First-principles data

With HSE06, we obtain for a C_O center in ordered Hf0.5Zr0.5O2 [No. 7] (polar orthorhombic phase, Hf and Zr in alternate (001) planes, charge -1, spin 1/2, on the O site with 2 Hf and 2 Zr at a mean 2.19 Å, about C1 symmetry, nucleus: Zr with 6 O at 2.04 to 2.32 Å and 1 C at 2.19 Å, 2.19 Å from the atom with the most spin) (remark: this charge is never the stable one) a f-orbital spin population in the atom's PAW sphere of 0.001 electrons.

With HSE06, we obtain for an As_O center in monoclinic zirconia (charge +2, spin 1/2, on the O site with 3 Zr at a mean 2.09 Å, about C1 symmetry, nucleus: Zr with 6 O at 2.03 to 2.34 Å and 1 As at 2.86 Å, 2.86 Å from the atom with the most spin) (remark: this charge is never the stable one) a f-orbital spin population in the atom's PAW sphere of 0.001 electrons.

With HSE06, we obtain for a Sb_Si center in disilicon dinitride oxide [No. 36] (charge 0, spin 1/2, about C1 symmetry, nucleus: Sb with 1 O at 1.98 Å and 3 N at 1.99 to 2.02 Å, part of the defect and with the most spin) a f-orbital spin population in the atom's PAW sphere of 0.018 electrons.